DFT results

gas-phase ligand exchange Cu(P(CH3)3)Cp + Al(CH3)3 → Cu(P(CH3)3)(CH3) + Al(CH3)2Cp
functional: ωB97X-D3(BJ)
reaction entropy ΔS_r (298 K, 1 bar): 0.9 J/(mol K)
ΔZPE of reaction: 2.5 kJ/mol

wurtzite AlN co-doped with Li (8.33% of cation sites) and P (8.33% of cation sites), σ = 0, Al₄₀Li₄P₄N₄₈ SQS (one configuration), lowest path found for P reversal of 48 f.u., no constraint on the path
functional: r²SCAN+rVV10
remark: not checked against measurements
switching barrier E_b: 64.4 meV per formula unit

amorphous-phase MgSiO₃, reaction Mg-O + H2 → Mg-H + H-O of one molecule with one Mg-O bond, at one 1.91 Å bond chosen for a low-lying TS, where the attacked Mg has 5 O neighbors and the leaving O has 1 Si and 2 Mg, at 88° and 170° to the bond
functional: PBE0-D3(BJ) on r²SCAN+rVV10 geometries
remark: not checked against measurements; a learned potential made the glass; other bonds change too; the search is unsure in glasses with a metal
reactant complex energy with respect to the isolated molecule and the empty glass: -0.09 eV

a-GaZnO (Ga:Zn = 5:1), O atom (bonded to 2 Ga and 1 Zn; 2.76 Å from the defect) at interstitial H (charge -1; as H on metal; nearest metals Zn at 1.6 Å, Ga at 1.8 Å, Ga at 2.7 Å, Ga at 2.8 Å and Ga at 2.8 Å)
functional: LAK on r²SCAN geometries
remark: such values missed their lab check; a learned potential made the glass; usually not the lowest form at this charge
¹⁷O QCC (C_Q): 3.94 MHz

the aqueous cleavage of the Sn-O bond of SnF3-OSn(OH)3 (a cluster model of SnO2) by OH⁻, 3 further explicit waters, etchant at 1 mol/L, hydrolysis
functional: ωB97M-V/SMD//B3LYP-D4
remark: this method missed its lab check; includes the metal's uptake of water; the metal may hold too few waters; forms with a further bridge, which can be much lower, were left out
ΔG(separated reactants → reactant complex) at 25 °C: -248.8 kJ/mol
Gibbs energy of the activated complex for tin–oxygen bond rupture minus that of the isolated reactants at 25 °C: -179.3 kJ/mol
G(product complex) − G(separated reactants) at 25 °C: -206.3 kJ/mol

bixbyite In₂O₃, complex formed by a Ga-for-In substitution and a C-for-O substitution (GaIn–CO), charge +3, spin 1/2, on the In site with 6 O at a mean 2.19 Å, about C1 symmetry, nucleus: In with 5 O at 2.08 to 2.29 Å, 6.24 Å from the atom with the most spin
functional: HSE06 hybrid DFT
remark: probably depends on the cell's size; the isotropic part lacks core polarization
smallest-magnitude principal value of the ¹¹⁵In hyperfine tensor: 249 MHz
¹¹⁵In A-tensor principal component (middle in magnitude): 249 MHz
A(¹¹⁵In) principal value (largest in magnitude): 254 MHz

m-ZrO₂(1̄11) fluorinated to 18.0 F per nm², top Zr atom (originally bonded to 6 F; already out on the surface, 6.4 Å from its lattice site) carrying 4 OiPr (the surface has 4 F fewer), rebuilt surface structure, A_cell = 1.33 nm²
functional: r²SCAN+rVV10
remark: includes a rearrangement of the surface; the surface has many rebuilt forms, and lower ones may exist; the surface is metastable, as it has a lower form
Bader charge of the Zr atom: 2.64 e
total ligand charge from Bader analysis: -2.32 e
displacement of the Zr atom toward the vacuum: -0.57 Å
minimum Zr-surface bond length: 2.23 Å
residual coordination number of the Zr atom to the surface: 2

hydroxylated monoclinic ZrO₂(1̄11) surface (4.5 bridging OH/nm²), surface Zr atom (bonded to 6 O and H; 1.6 Å below the adsorbate-free surface's top heavy atom) beside intact adsorbed SiHMe3, adsorbed at an areal density of 0.75/nm²
functional: r²SCAN ΔSCF on r²SCAN+rVV10 geometries
remark: its lab check passed, but had no case like this; its calibration, in a metal, may not carry over; less sure for a transition metal in a compound
Zr 3d5/2 BE (vs. E_vac of the adsorbate-free surface, one-point calibration to experiment): 185.83 eV

a-InGaZnO₄ terminated by OH at an areal density of 6.9 nm⁻², band of the O-H stretch of weakly hydrogen-bonded OH bonded to Ga (one mode per cell) at the reacting site before the step O-H* + O-AlMe2* → (O)2AlMe* + CH4 (earlier: AlMe3 monomer binds at O-H and loses Me as CH4), simulation cell of 1.2 nm²
functional: DFT (PBEsol)
remark: not checked against measurements; one small patch, and a learned potential made the glass
infrared intensity I_⊥ (per cell, field perpendicular to the surface plane): 27 km/mol

c-BN, complex formed by a Mg-for-B substitution and a Mg-for-B substitution (MgB–MgB), charge 0, spin 1, about C2v symmetry, nucleus: N with 4 B at 1.54 to 1.58 Å, 2.38 Å from the atom with the most spin, mean of 4 alike
functional: PBEsol on HSE06 geometries
remark: probably depends on the cell's size; a mean over unlike nuclei or directions
¹⁴N isotropic hyperfine coupling constant: 1.10 MHz
¹⁴N dipolar HFCC A_dip (A∥ = A_iso + 2A_dip): 1.03 MHz
e²Qq/h (¹⁴N): 0.39 MHz
local spin population from Voronoi analysis: 0.035 electrons

bare (0001)-oriented Ru, band of the wag of CH2 bonded to three Ru (one mode per cell) at the reacting site after the step Me* → CH2* + H* (earlier: Me is adsorbed alone), simulation cell of 1.0 nm²
functional: rev-vdW-DF2
remark: not checked against measurements; the product may have lower forms
infrared intensity I_⊥ (per cell, field perpendicular to the surface plane): 0.0 km/mol

CO adsorbed on hydroxylated tetragonal SrTiO3(001), SrO-ended, with 3.3 OH that bridge two Sr and 3.3 lattice OH per nm², coverage 0.83 per nm², intact
functional: r²SCAN+rVV10
remark: the real surface's reconstruction is left out; the surface is metastable, as it has a lower form; a bond of the surface opens
adsorbate charge state from Bader charge analysis (net charge, electron gain negative): -0.26 e
vacuum level shift upon adsorption: 0.72 eV

the gas-phase oxygen transfer Rh(MeCp) + N2O → RhO(MeCp) + N2
functional: ωB97X-D3(BJ)
Hirshfeld atomic charge on rhodium in reactant 1: 0.23 e
d(N–O) of the reacting bond in the second reactant: 1.18 Å
Mayer bond order (MBO) of the reactive N–O bond in the second reactant: 1.74
q(N) (Hirshfeld, reacting atom of reactant 2): 0.22 e

Al (Fm3̄m), Ru impurity
functional: PBEsol on r²SCAN geometries
remark: the same calculation in r2SCAN missed its lab check on differences between solutes
equilibrium activation enthalpy of vacancy-assisted diffusion, with its most stable site as the zero of energy: 2.68 eV

c-BN:O (F-43m) with O_N on 3.12% of N sites, 2.7×10²¹ cm⁻³, non-SOC calculation, ordered array of neutral impurities, host at its undoped r2SCAN lattice constants
functional: r2SCAN meta-GGA
remark: not checked against measurements
scattering potential of the dopant for conduction electrons (product of cell volume and r.m.s. matrix element, wave vector change 1.74 Å⁻¹, 0.00 eV from the band edge): 87 eV Å³

aq. HOCl oxidation of SiH₂(GeH₃)-GeH₃ (Si-Ge bond, SiGe cluster model), +3 explicit H2O, 1 M etchant, 1-step oxidation
functional: ωB97M-V/SMD//B3LYP-D4
remark: this method missed its lab check
relative electronic energy of the pre-reactive complex (separated reactants set to zero): -23.9 kJ/mol
electronic energy of the transition state relative to the separated reactants (Si-O forms, Ge-O forms, Si-Ge breaks, O-Cl breaks and H transfer): 55.1 kJ/mol
ΔE_elec of the product complex vs. separated reactants: -401.5 kJ/mol

AlCo (Pm3̄m), under hydrostatic tension
functional: DFT (PBEsol)
hydrostatic tensile stress at a mean linear strain of 0.8%: 4.37 GPa
hydrostatic tensile stress at a mean linear strain of 2%: 10.1 GPa
hydrostatic tensile stress at a mean linear strain of 4%: 17.7 GPa
hydrostatic tensile stress at a mean linear strain of 6%: 23.2 GPa
hydrostatic tensile stress at a mean linear strain of 8%: 27.1 GPa
hydrostatic tensile stress at a mean linear strain of 10%: 29.8 GPa

cubic InP (F4̄3m), complex formed by a P-on-In antisite and a C-for-P substitution (PIn–CP), charge 0, spin 1/2, about Cs symmetry, nucleus: In with 1 C at 2.32 Å and 3 P at 2.58 to 2.61 Å, 5.98 Å from the atom with the most spin
functional: PBEsol on HSE06 geometries
local spin population from Voronoi analysis: 0.025 electrons

RuF₅* + Al* → AlF* + RuF₄* on RuAl(110) (mixed Al/Ru termination)
functional: RPBE//rev-vdW-DF2
remark: this method puts whole depositions too far uphill
reaction energy with each species adsorbed separately: -2.24 eV

clean θ-TaN(0001) (Ta-terminated), ordered monolayer of the thiol C12H26S (R-SH → RS* + ½ H2, R = dodecyl), 5.38 molecules/nm², 2 per cell
functional: BEEF-vdW on rev-vdW-DF2 geometries
remark: not checked against measurements; the uncoated surface has a lower, rebuilt form
monolayer formation energy per molecule from the uncoated substrate and the vapor (negative values favorable): -2.90 eV

SiO₂(101) (α-cristobalite, 4.9 single silanols/nm²), band of the Hf-Cl stretch of Cl bonded to Hf (mixed with the bend of OH bonded to C and Hf; one mode per cell) at the reacting site after the step O-HfCl3* + glycol → O-HfCl2(OCH2CH2OH)* + HCl (earlier: HfCl4 binds at O-H and loses Cl as HCl), simulation cell of 1.6 nm²
functional: r²SCAN+rVV10
remark: the product may have lower forms; less sure, as it couples to atoms that were held
assigned motion's contribution to the vibrational band: 41 %

alpha-quartz GeO2 (P3121), Pt on Ge's site
functional: DD-RSH-CAM
remark: the carriers may be the host's own; a charge may not be stable; a further charge may be stable
q_max (stable charge states): 4 e

diamond (C), complex formed by a substitutional Sn dopant and a substitutional O dopant (SnC–OC), charge -1, spin 1/2, about C1 symmetry, nucleus: C with 4 C at 1.52 to 1.55 Å, 2.28 Å from the atom with the most spin
functional: DD-PBE0 on HSE06 geometries
carbon-13 contact hyperfine coupling: 53.6 MHz
b(¹³C) (where A∥ = a + 2b): 4.94 MHz
local spin population from Voronoi analysis: 0.045 electrons

alpha-Al2O3 (R-3c), Tc on Al's site, charge -1, spin 1/2, about C3 symmetry, nucleus: Tc with 6 O at 2.07 to 2.10 Å, part of the defect and with the most spin
functional: DD-PBE0 on HSE06 geometries
local spin population from Voronoi analysis: 0.829 electrons

a-InGaO (In:Ga = 1:2), In atom (bonded to 4 O; to 5 O without the defect; 2.41 Å from the defect) at an O vacancy holding two H (charge +2; as one H on metal and a hydroxyl; the missing O was bonded to 2 In and 1 Ga; nearest metals Ga at 1.9 Å, In at 2.3 Å, In at 2.4 Å, In at 3.4 Å and Ga at 3.5 Å)
functional: LAK on r²SCAN geometries
remark: such values missed their lab check, which had only other elements; a learned potential made the glass; includes a lasting rearrangement of the glass
¹¹⁵In C_Q: 429 MHz

elementary step CH₂NH₂* → CH₂* + NH₂* on CoSi₂(110) with mixed Co/Si termination
functional: rev-vdW-DF2
remark: not checked against measurements
reaction energy with each species adsorbed separately: -0.84 eV

hexafluoroacetylacetone (enol) adsorbed on hydroxylated β-Ga2O3(010), with 5.8 terminal OH and 5.8 bridging OH per nm², associative (non-dissociative) adsorption at 0.73 nm⁻²
functional: rev-vdW-DF2//r²SCAN+rVV10
remark: not checked against measurements
adsorbate binding energy E_b (more negative = stronger binding): -0.76 eV

amorphous phase of In-Ga-Zn-O with 2:1:3 cation stoichiometry, In atom (bonded to 5 O and 1 H; to 6 O without the defect; 2.12 Å from the defect) at an O vacancy holding one H (charge -1; as H on metal; the missing O was bonded to 1 In and 3 Zn; nearest metals Zn at 2.0 Å, Zn at 2.2 Å, In at 2.2 Å, Zn at 2.4 Å and Zn at 3.2 Å)
functional: HSE06 on r²SCAN geometries
remark: such values missed their lab check, which had only other elements; a learned potential made the glass; it may ionize in a larger cell; metals trap two of the electrons, and in HSE06 such forms are almost never as stable as charge +1
¹¹⁵In C_Q: -188 MHz

W(110), with half a layer of O in threefold hollows (2×1), surface W atom (bonded to H, O and 10 W, and to O of the adsorbate; 1.1 Å below the adsorbate-free surface's top heavy atom) beside the adsorbed product of the step H2O → OH* + H* (H2O dissociates at a bond to H), coverage 0.88 per nm²
functional: PBEsol ΔSCF on r²SCAN+rVV10 geometries
remark: its lab check passed, but had no case like this; the product may have lower forms
W 4f7/2 core-level binding energy relative to E_F (calibrated against one experimental peak): 31.72 eV
W 4f7/2 BE shift from the substrate signal: 0.33 eV

vacancy-compensated Ca-doped Pca2₁ HfO₂, Ca on 6.25% of cation sites and vacancies on 3.12% of O sites, (001) film, +2% biaxial strain, Hf₃₀Ca₂O₆₂ SQS cell, homogeneous polarization switching via Pbcm with O crossing the cation planes
functional: r2SCAN meta-GGA
remark: not checked against measurements
switching barrier E_b: 170.7 meV per formula unit
energy of the switched state referenced to the as-built state, dopants staying on the same sites: 0.0 meV per formula unit
switched charge density along c divided by two (P_s): 68.8 μC cm⁻²

HfC (Fm-3m), Cr on Hf's site, rich limits set by the pure elements or spontaneous vacancies, ignoring other compounds
functional: r2SCAN meta-GGA
remark: not checked against measurements
Cr impurity formation energy in the Hf-rich limit, referenced to bulk Cr: 2.61 eV
Cr impurity formation energy in the C-rich limit, referenced to bulk Cr: 1.17 eV

third intermediate in the aqueous cleavage of the Si-O bond of Si(OH)3-OB(OH)3⁻ (a cluster model of borosilicate glass) by HF with HCl, 3 further explicit waters, etchant at 1 mol/L, its parts already together, associative path; at this point: adduct
functional: B3LYP-D4/C-PCM
Si–O(leaving group) distance: 1.835 Å
length of the new Si-F bond: 1.686 Å
bond angle between the newly attached and departing groups: 175 °